* vacancy-compensated Gd-doped Pca2₁ HfO$_{2}$, Gd on 12.5% of cation sites and vacancies on 3.12% of O sites, (111)-oriented film at 0% biaxial strain, single Hf$_{28}$Gd$_{4}$O$_{62}$ special quasirandom structure: r²SCAN+rVV10 effective coordination number of Gd 6.8, mean bond length of Gd 2.319 Å, effective coordination number of Hf 6.5, mean bond length of Hf 2.126 Å, effective coordination number of O 3.3, mean bond length of O 2.139 Å